Simulation summary

According to SevenNet-l3i5 (machine-learned potential), the neutral point defect Zn_P (5-fold site) in tetragonal Ca2Ir4ZnP3 (P-4m2, #115) (30-atom supercell, elemental reference states) has a formation enthalpy of 1.26 eV.
At the r2SCAN meta-GGA level, cubic RuPtZnAl (F-43m, #216) shows a mean atomic volume of 13.6 Å^3/atom.
According to GGA-PBEsol, the (10-10) surface of ScCo2 (P63/mmc) (4.1 Å film) (remark: doubtful) has a density of states N(E) averaged over approximately EF ± 0.2 eV of 1.447 states/eV per atom.
According to GGA-PBEsol, a neutral Pd vacancy (5-fold site) in Sr2Pd3AgBi4 (P-4m2) (30-atom cell, from the pure elements) has a formation enthalpy of 0.59 eV.
According to SevenNet-0 (machine-learned potential), TaMn2Si (Fm-3m) has a mean atomic volume of 12.6 Å^3/atom.
According to GGA-PBEsol, a (110) slab of tetragonal YAgCu (I4mm, #107) (5.0 Å thick film) has a surface formation energy of 1.05 J/m2.
According to GGA-PBEsol, a (11-20) slab of rhombohedral PbSnSSe (R3m, #160) (10.5 Å thick film) (remark: doubtful: the cells may differ in a second way, such as a distortion that only some of them made, so their differences needn't come from the stated change) has an electron affinity χ of 3.92 eV.
At the GGA-PBEsol level, the neutral point defect In_i in monoclinic In4Ga2AlP7 (Cm, #8) (42-atom supercell, elemental reference states) (remark: doubtful) shows a formation enthalpy of 3.68 eV.